TaIrSi (Pnma) by HSE => theoretical band gap E_g 0.0 eV
Sb2AsTe (C2/m) by HSE => theoretical band gap E_g 0.0 eV